| crystal | space group | system | theory | remark | result |
|---|---|---|---|---|---|
| Y2Ir3Si5 | Ibam | after r2SCAN structural relaxation, unit cell with c < a < b | hybrid DFT (HSE06) | - | ballistic conductance per area (across the (111) plane) 0.273 ×10¹⁵ S/m² |
| reaction of IrF* with H* forming Ir* and HF* on Ir(211) | - | - | harmonic transition-state theory on optB88-vdW//rev-vdW-DF2 | the same calculation in rev-vdW-DF2 missed its lab check on barriers; the saddle is only one stage's, and another may be higher; DFT didn't follow the whole path | log10 of the forward rate constant in s⁻¹ (200 °C, per site at unit coverages) -0.5; log10 of the forward rate constant in s⁻¹ (300 °C, per site at unit coverages) 1.8; log10 of the forward rate constant in s⁻¹ (400 °C, per site at unit coverages) 3.4; log10 of the backward rate constant in s⁻¹ (300 °C, per site at unit coverages) 12.1 |
| gallium zinc oxide (amorphous, 1 Ga per 5 Zn) | - | Zn atom (bonded to 4 O at 1.93 to 2.14 Å), no defects, quench #2 | DFT (r2SCAN) | such values missed their lab check; a learned potential made the glass | quadrupole coupling C_Q of ⁶⁷Zn -20.7 MHz; field-gradient asymmetry η 0.48 |
| OH-terminated Cu2O(100) (5.6 bridging groups per nm², a model for native Cu oxide) relative to methyl-terminated amorphous SiO2 (2.8 Si-CH3 and 1.4 OH per nm², a model for SiOCH) | - | initial uptake of bis(ethylcyclopentadienyl)ruthenium after the inhibitor (dimethylamino)trimethylsilane (100 Pa; a layer with a one-molecule gap in each cell wherever it stays, which leaves SiOCH with none), precursor partial pressure 10 Pa | transition-state theory on rev-vdW-DF2//r²SCAN+rVV10 (no better than guessing on published processes) | this method missed its lab check on sticking probabilities; first steps on ideal surfaces, not a film's selectivity; one patch of a glass that a learned potential made; the slab may have a lower form; this approach missed its lab check on selectivity; uptake on SiOCH may be too high; uptake on oxidised Cu is rough | log10 of the uptake rate on oxidised Cu over that on SiOCH (250 °C) 2.4; log10 of the uptake rate on oxidised Cu over that on SiOCH (350 °C) 1.3 |
| α-cristobalite SiO2(101) slab terminated by 4.9 single Si–OH groups per nm² of surface | - | etch step (*O)GeF3 + H2O(g) → *OH + GeF3(OH)(g) (H2O breaking the last Ge-O back bond; once the site has reacted with 2 HF; Ge in place of the reacting Si atom; the site also has a dative bond to *OH), simulation cell of 1.63 nm² | r²SCAN+rVV10 | - | highest occupied level of the slab (before the step, relative to vacuum) -8.01 eV; lowest unoccupied level of the slab (before the step, relative to vacuum) -2.61 eV; highest occupied level of the slab (after the step, with any gaseous product gone, relative to vacuum) -8.13 eV; lowest unoccupied level of the slab (after the step, with any gaseous product gone, relative to vacuum) -1.62 eV |
| slab model of the orthorhombic Pca21 HfO2 (011) surface (free-standing, 8 cation layers) | - | polar axis along c, 1 H2O adsorbed on each surface per 37 Å² cell | r²SCAN+rVV10 | not checked against measurements; includes the effect of the field from its faces' net charge | excess energy per surface area (mean of both faces, relative to the crystal and free H2O at 0 K) 1.238 J/m²; energy relative to the bulk monoclinic (P21/c) phase and free H2O at 0 K 403.4 meV per cation |
| Sc vacancy on the Al/Sc-terminated (111) surface of L1_2 Al3Sc | - | unreconstructed surface | RPBE | not checked against measurements | effective formation energy (against the bulk, stoichiometric crystal at 300 °C) 1.35 eV |
| NH2- and H-covered (10-10) face of AlN (one NH2 on each topmost aluminum, one H on each topmost nitrogen) | - | etch step *Al + *NH2 + HF(g) + HF(g) → *Al-F + HF(g) + NH3(g) (HF turning NH2 into NH3, with a second HF as the proton's relay), simulation cell of 0.93 nm² | r²SCAN+rVV10 | not checked against measurements | reaction energy (from the separated reactants to the separated products) -1.44 eV; reaction energy (from the separated reactants to the adsorbed products, before desorption) -1.58 eV; desorption energy of both gaseous products 0.14 eV |
| NH2/NH-terminated β-Si3N4(0001) (6.0 NH2 nm⁻², 6.0 NH nm⁻²) | - | band of the N-H stretch of hydrogen-bonded NH bonded to two Si (one mode per cell) at the reacting site after the step N-H* + SiMe3(NMe2) → N-SiMe2(NMe2)* + CH4, in-plane cell area of 1.5 nm² | rev-vdW-DF2 | the product may have lower forms | mean length of the stretching bonds 1.035 Å |
| gas-phase ion-pair dissociation e⁻ + PO2 → PO⁺ + O⁻ + e⁻ | - | - | B2GP-PLYP-D3(BJ)//ωB97X-D3(BJ) | not checked against measurements | thermochemical threshold energy at 0 K 12.11 eV |
| SiH2I2* → SiHI2* + H* on C49 TiSi2(021) (Si-terminated, a < c < b setting) | - | - | r²SCAN+rVV10//rev-vdW-DF2 | the same calculation in rev-vdW-DF2 missed its lab check; it probably has a faster way to split; the saddle is mainly another motion than the bond's breaking; further bonds break past the saddle | activation barrier from the adsorbed reactant 0.19 eV; energy of the transition state relative to the gas-phase reactant -0.29 eV |
| F⁺ fragment ion production via e⁻ + YOF → YO + F⁺ + 2e⁻ in the gas phase | - | - | r²SCAN-D4//ωB97X-D3(BJ) | not checked against measurements | thermochemical threshold energy at 0 K 23.49 eV |
| amorphous InGaZnO4 of low density (5.53 g/cm³) | - | Ga atom (neighbours O at 1.77, 1.77 and 1.80 Å; nearest metal In at 3.17 Å; 2.23 Å from the defect) at an O vacancy (charge +2; the missing O was bonded to 2 In, 1 Ga and 1 Zn; nearest metals Ga at 2.2 Å, In at 2.3 Å, In at 2.6 Å, Zn at 3.7 Å and Zn at 3.7 Å) | DFT (r2SCAN) | not checked against measurements; a learned potential made the glass; includes a lasting rearrangement of the glass; without the cell's charged background, about 0.2 eV higher per unit of positive charge; with the core hole its sign may differ | initial-state Ga 1s binding-energy shift (relative to its element's mean in the defect-free film) 0.97 eV; initial-state Ga 1s binding-energy shift (relative to the same atom without the defect) 1.02 eV |
| adsorbed Si2H6 on Si(111):H with every surface Si site bearing one H | - | molecular adsorption, coverage 0.87 nm⁻² | r²SCAN+rVV10 | not checked against measurements | adsorption energy (negative if bound) -0.19 eV |
| 3R-MoS2 | R3m | interstitial Cr atom | hybrid DFT (HSE06) | a lower state may be missing; this method missed its lab check | highest stable charge 2 e; lowest stable charge 0.00 e |
| pristine Ru(0001) | - | C atom (in CH3; bonded to 3 H, and to 3 Ru of the surface) of reacted SiMe3F (split into C2H6FSi (on Ru) and CH3 (on Ru)), adsorbate coverage of 0.99 per nm² | PBEsol ΔSCF on r²SCAN+rVV10 geometries | its lab check passed, but had no case like this; other products may be lower | core-level C 1s binding energy (from the Fermi level, calibrated to one measured line) 284.66 eV |
| an isolated pair of neutral Xe and Hf atoms | - | lowest electronic state found, relative to the separate atoms | scalar-relativistic LDA | not checked against measurements; lacks spin-orbit coupling, which matters here | interaction energy (1.2 Å apart) 134.1 eV; interaction energy (1.3 Å apart) 92.36 eV; interaction energy (1.4 Å apart) 63.71 eV; interaction energy (1.5 Å apart) 43.71 eV; interaction energy (1.6 Å apart) 30.16 eV; interaction energy (1.8 Å apart) 14.42 eV |
| monoclinic As2Se3 | P21/c | O substitutional on Se, Wyckoff site 4e with 2 As neighbors at an average distance of 2.41 Å, chemical potentials set to those of the pure elements | rev-vdW-DF2 with HSE06 band edges | a lower state may be missing; not checked against measurements | formation energy with Fermi level in mid gap -1.50 eV; most stable charge with Fermi level in mid gap 0.00 e |
| gas-phase dissociative electron attachment e⁻ + Ti(NH2)(NMe2) → Ti(NH2) + NMe2⁻ | - | - | CCSD(T)//ωB97X-D3(BJ) | not checked against measurements; a structure keeps a stray imaginary mode | thermochemical threshold energy at 0 K 3.30 eV |
| rock salt Al0.83Sc0.17N with In on 12.5% of the cation sites | - | stress-free, one quasi-random Al34Sc8In6N48 cell | r²SCAN+rVV10 | this method missed its lab check | energy relative to the wurtzite phase 296.8 meV per formula unit |
| pyridine adsorbed on fluorinated bixbyite Y2O3(111), with 3.1 bridging F per nm² | - | coverage 0.52 per nm², intact | r²SCAN+rVV10 | - | deformation energy of the surface 0.13 eV; deformation energy of the adsorbate 0.02 eV; interaction energy of the deformed adsorbate and surface -1.51 eV; nonlocal dispersion term of the adsorption energy -0.40 eV |
| amorphous TiO2 with 4.1 OH per nm² | - | reaction O-H* + HfCl4 → O-HfCl3* + HCl at a full inhibitor layer of acetic acid (bound by AcOH + OH* → C2H3O2* + H2O; 4.1 per nm²), less one molecule per cell,, 1.46 nm² cell, gas at 10 Pa | transition-state theory on rev-vdW-DF2//r²SCAN+rVV10 | not checked against measurements; one patch of a glass that a learned potential made; with estimated vibrations | log10 of the net rate per site in s⁻¹, ignoring competing reactions (150 °C) 4.2; log10 of the net rate per site in s⁻¹, ignoring competing reactions (250 °C) 4.1; log10 of the net rate per site in s⁻¹, ignoring competing reactions (350 °C) 3.8 |
| face-centered cubic Co | - | P at a substitutional site | DFT (PBEsol) | the same calculation in RPBE missed its lab check | relaxation volume -1.5 Å³; slope of the formation energy with tensile biaxial strain in the (111) plane 32 meV/%; slope of the formation energy with tensile strain under uniaxial stress along [100] 6 meV/% |
| the gas-phase dissociation GaCl2(NC4H8) → GaCl(NC4H8) + Cl | - | ligand: pyrrolidino | B2GP-PLYP-D3(BJ)//ωB97X-D3(BJ) | not checked against measurements | bond dissociation energy at 0 K 4.34 eV |
| HfSiO4 | I41/amd | interstitial H atom, charge +1, atom: Si with 4 O at 1.60 to 1.71 Å, 2.2 Å from the defect | HSE06 ΔSCF on r²SCAN geometries | such values missed their lab check; the frozen core may make Si's shifts 10 to 20% too large | core-level Si 2p binding-energy shift (relative to the perfect crystal) 0.91 eV |
| wurtzite Al0.67Sc0.33N with substitutional Be (4.17% of cations) and substitutional O (4.17% of anions) | - | unstressed, disorder represented by a single Al30Sc16Be2N46O2 quasirandom cell | HSE06 on r²SCAN+rVV10 geometries | this method missed its lab check | calculated band gap (counting any defect levels) 4.55 eV |
| gas-phase dissociative electron attachment e⁻ + ScH(NHMe)2 → ScH(NHMe) + NHMe⁻ | - | - | r²SCAN-D4//ωB97X-D3(BJ) | not checked against measurements | thermochemical threshold energy at 0 K 3.67 eV |
| V + Sr system (two neutral atoms in free space) | - | most stable electronic state found, E = 0 for the dissociated atoms | scalar-relativistic r²SCAN | not checked against measurements; r2SCAN's free V atom has a configuration that isn't the lowest in CCSD(T) | interaction energy (2.6 Å apart) -0.609 eV |
| gas-phase reaction IrCl3 + NH3 → IrCl2(NH2) + HCl | - | - | PBE0-D3(BJ) | not checked against measurements | reaction enthalpy at 298 K -4.4 kJ/mol; reaction entropy at 298 K and 1 bar -22 J/(mol K) |
| the gas-phase ion-pair formation e⁻ + ZnHEt → ZnEt⁺ + H⁻ + e⁻ | - | - | PBE0-D3(BJ)//ωB97X-D3(BJ) | not checked against measurements | thermochemical threshold energy at 0 K 9.55 eV |
| overlayer of CHC on Si-terminated Mo5Si3(110) | - | in-plane cell area 1.01 nm² | RPBE//rev-vdW-DF2 | not checked against measurements; the surface itself rearranges; lies above a mixture of thinner and denser layers in rev-vdW-DF2 | mean formation energy per adsorbate (6.0 per nm², against CH4(g) and H2(g)) 3.99 eV |
| zircon (ZrSiO4) | - | Zn substitutional on Zr, dopant-favourable growth limit, (Δμ_Zn, Δμ_Zr) = (-2.3, -9.29) eV with respect to the elements | r²SCAN with HSE06 band edges | not checked against measurements | formation energy with Fermi level at valence band top (charge 0) 5.42 eV; formation energy with Fermi level at valence band top (charge -2) 7.60 eV; formation energy with Fermi level in mid gap 1.15 eV |